Computed values

formula, case, method, remark, result
CH2CHCHC* dissociation to CHCHCHC* + H* at the (10-11) surface of ruthenium, -, harmonic transition-state theory on RPBE//rev-vdW-DF2, -, log10(k_f/s⁻¹) at 200 °C 9.9; log10(k_f/s⁻¹) at 300 °C 10.5; log10(k_f/s⁻¹) at 400 °C 10.9; log10 of the reverse reaction rate per site in s⁻¹ at unit coverages and 300 °C 6.4
the reaction MoO2(CH3)I* + H* → MoO2I* + CH4* on Mo(321), -, harmonic transition-state theory on r2SCAN+rVV10//rev-vdW-DF2, "the same calculation in rev-vdW-DF2 missed its lab check on barriers; only an estimate, as no saddle converged", "log10 of the forward rate coefficient in s⁻¹ per surface site at 200 °C, for unit coverages of the reactants -2.1; log10 of the forward rate coefficient in s⁻¹ per surface site at 300 °C, for unit coverages of the reactants 0.6; log10 of the forward rate coefficient in s⁻¹ per surface site at 400 °C, for unit coverages of the reactants 2.6; log10 of the reverse reaction rate per site in s⁻¹ at unit coverages and 300 °C 5.9"
reaction AlCl3* → AlCl2* + Cl* on Al-terminated θ-CuAl2(001) precovered with 15.7 Al per nm², 1.46 nm² cell, harmonic transition-state theory on optB88-vdW//rev-vdW-DF2, "the same calculation in rev-vdW-DF2 missed its lab check on clean surfaces' barriers; may be too fast, as any rise to the separated fragments isn't counted", log10(k_f/s⁻¹) at 200 °C 10.6; log10(k_f/s⁻¹) at 300 °C 11.0; log10(k_f/s⁻¹) at 400 °C 11.3; log10 of the reaction probability per gas-surface collision at 300 °C 0.0
reaction RhCp(CO)2* → Rh(CO)2* + (Cp)* on Rh(111) precovered with 12.7 H per nm², 1.57 nm² cell, harmonic transition-state theory on rev-vdW-DF2, "this method missed its lab check on clean surfaces' barriers; DFT didn't follow the whole path; may be too fast, as any rise to the separated fragments isn't counted", "log10(k_f/s⁻¹) at 200 °C 6.9; log10(k_f/s⁻¹) at 300 °C 8.0; log10(k_f/s⁻¹) at 400 °C 8.7; log10(s_r) at 300 °C, with s_r the reactive sticking coefficient without blocking by the layer 0.0"
MoO(NH2)Cl2* decomposition to MoO(NH)Cl2* + H* over Mo/N-terminated β-Mo2N(001), -, harmonic transition-state theory on RPBE//rev-vdW-DF2, -, log10(k_f/s⁻¹) at 200 °C -0.1; log10(k_f/s⁻¹) at 300 °C 2.3; log10(k_f/s⁻¹) at 400 °C 3.9; log10 of the reverse reaction rate per site in s⁻¹ at unit coverages and 300 °C 2.1
the reaction CH3C(C)NC* → CH2C(C)NC* + H* on Co/Si-terminated CoSi(100), -, harmonic transition-state theory on rev-vdW-DF2, this method missed its lab check on barriers, log10(k_f/s⁻¹) at 200 °C 6.5; log10(k_f/s⁻¹) at 300 °C 7.6; log10(k_f/s⁻¹) at 400 °C 8.3; log10 of the reverse reaction rate per site in s⁻¹ at unit coverages and 300 °C 9.6
the reaction CH3NC(CH2)NCH2* → CH3NC(CH2)N* + CH2* on Si-terminated NiSi2(111), -, harmonic transition-state theory on RPBE//rev-vdW-DF2, -, log10(k_f/s⁻¹) at 200 °C 0.6; log10(k_f/s⁻¹) at 300 °C 2.8; log10(k_f/s⁻¹) at 400 °C 4.4; log10 of the reverse reaction rate per site in s⁻¹ at unit coverages and 300 °C 4.1
the reaction H2O* + F* → HF* + OH* on Co(0001), -, harmonic transition-state theory on rev-vdW-DF2, this method missed its lab check on barriers, "log10 of the forward rate coefficient in s⁻¹ per surface site at 200 °C, for unit coverages of the reactants 10.7; log10 of the forward rate coefficient in s⁻¹ per surface site at 300 °C, for unit coverages of the reactants 10.8; log10 of the forward rate coefficient in s⁻¹ per surface site at 400 °C, for unit coverages of the reactants 10.9; log10 of the reverse reaction rate per site in s⁻¹ at unit coverages and 300 °C 11.6"
surface dissociation step CHCHNH2* + * → CHCHNH* + H* on Al/Ni-terminated NiAl(110), -, harmonic transition-state theory on optB88-vdW//rev-vdW-DF2, the same calculation in rev-vdW-DF2 missed its lab check on barriers, log10(k_f/s⁻¹) at 200 °C 8.5; log10(k_f/s⁻¹) at 300 °C 9.3; log10(k_f/s⁻¹) at 400 °C 10.0; log10 of the reverse reaction rate per site in s⁻¹ at unit coverages and 300 °C 4.9
reaction Mo(cyclo[CCHCHCHCHCH])(C6H6)* → Mo(C6H6)* + cyclo[CCHCHCHCHCH]* on Si-terminated hexagonal MoSi2(10-11), -, harmonic transition-state theory on rev-vdW-DF2, this method missed its lab check on barriers, log10(k_f/s⁻¹) at 200 °C 12.1; log10(k_f/s⁻¹) at 300 °C 12.2; log10(k_f/s⁻¹) at 400 °C 12.3; log10 of the reverse reaction rate per site in s⁻¹ at unit coverages and 300 °C 5.1
reaction TiBr4* + Al* → TiBr3* + AlBr* on Al-terminated γ-TiAl(110), -, harmonic transition-state theory on optB88-vdW//rev-vdW-DF2, the same calculation in rev-vdW-DF2 missed its lab check on barriers, "log10 of the forward rate coefficient in s⁻¹ per surface site at 200 °C, for unit coverages of the reactants 11.4; log10 of the forward rate coefficient in s⁻¹ per surface site at 300 °C, for unit coverages of the reactants 11.6; log10 of the forward rate coefficient in s⁻¹ per surface site at 400 °C, for unit coverages of the reactants 11.7; log10 of the reverse reaction rate per site in s⁻¹ at unit coverages and 300 °C 6.5"
surface dissociation step CH3CHNCH3* + * → CH3CNCH3* + H* on Al/Rh-terminated RhAl(110), -, harmonic transition-state theory on r2SCAN+rVV10//rev-vdW-DF2, the same calculation in rev-vdW-DF2 missed its lab check on barriers, log10(k_f/s⁻¹) at 200 °C 13.0; log10(k_f/s⁻¹) at 300 °C 13.1; log10(k_f/s⁻¹) at 400 °C 13.1; log10 of the reverse reaction rate per site in s⁻¹ at unit coverages and 300 °C 5.7; log10 of the reaction probability per gas-surface collision at 300 °C 0.0
reaction CH3OH* → CH3* + OH* on Si-terminated MnP-type RhSi(011) (axes b < a < c), -, harmonic transition-state theory on r2SCAN+rVV10//rev-vdW-DF2, the same calculation in rev-vdW-DF2 missed its lab check on barriers; a structure isn't fully relaxed, log10(k_f/s⁻¹) at 200 °C 2.8; log10(k_f/s⁻¹) at 300 °C 4.7; log10(k_f/s⁻¹) at 400 °C 6.0; log10 of the reverse reaction rate per site in s⁻¹ at unit coverages and 300 °C -12.5; log10 of the reaction probability per gas-surface collision at 300 °C -2.9
decomposition of adsorbed CCHCCHCO to adsorbed CHCCHC and adsorbed CO on the Ir(111) surface, -, harmonic transition-state theory on r2SCAN+rVV10//rev-vdW-DF2, the same calculation in rev-vdW-DF2 missed its lab check on barriers, log10(k_f/s⁻¹) at 200 °C 6.1; log10(k_f/s⁻¹) at 300 °C 7.4; log10(k_f/s⁻¹) at 400 °C 8.4; log10 of the reverse reaction rate per site in s⁻¹ at unit coverages and 300 °C -0.9
CH3F* dissociation to CH3* + F* on Si-terminated IrSi(011) (cell axes ordered b < a < c), -, harmonic transition-state theory on rev-vdW-DF2, this method missed its lab check on barriers; a structure isn't fully relaxed, log10(k_f/s⁻¹) at 200 °C 8.5; log10(k_f/s⁻¹) at 300 °C 9.2; log10(k_f/s⁻¹) at 400 °C 9.7; log10 of the reverse reaction rate per site in s⁻¹ at unit coverages and 300 °C -13.3; log10 of the reaction probability per gas-surface collision at 300 °C -2.8
decomposition of adsorbed CH2CCH2 to adsorbed CH2C and adsorbed CH2 on the Cu(111) surface, -, harmonic transition-state theory on RPBE//rev-vdW-DF2, "the reactant is unbound in this method, so this means little", log10(k_f/s⁻¹) at 200 °C -0.2; log10(k_f/s⁻¹) at 300 °C 2.1; log10(k_f/s⁻¹) at 400 °C 3.8
"H atom transfer from adsorbed CH3C(CH2)NH2 to the Si-terminated CoSi2(111) surface, leaving CH3C(CH)NH2*", -, harmonic transition-state theory on rev-vdW-DF2, this method missed its lab check on barriers, log10(k_f/s⁻¹) at 200 °C 7.7; log10(k_f/s⁻¹) at 300 °C 8.6; log10(k_f/s⁻¹) at 400 °C 9.3; log10 of the reverse reaction rate per site in s⁻¹ at unit coverages and 300 °C 6.9; log10 of the reaction probability per gas-surface collision at 300 °C 0.0
reaction of adsorbed AlF with adsorbed H to form adsorbed Al and adsorbed HF on Al-terminated Al3Ti(110), -, harmonic transition-state theory on rev-vdW-DF2, "this method missed its lab check on barriers; a lower path, on which other bonds change too, may exist", "log10 of the forward rate coefficient in s⁻¹ per surface site at 200 °C, for unit coverages of the reactants -8.5; log10 of the forward rate coefficient in s⁻¹ per surface site at 300 °C, for unit coverages of the reactants -4.7; log10 of the forward rate coefficient in s⁻¹ per surface site at 400 °C, for unit coverages of the reactants -2.1; log10 of the reverse reaction rate per site in s⁻¹ at unit coverages and 300 °C 9.2"